Calculated properties

Formula & Symmetry & Method & E$_{f}$ [eV atom⁻¹] \\
\hline
As2TeS2 & C2 & r2SCAN+rVV10 & -0.09 \\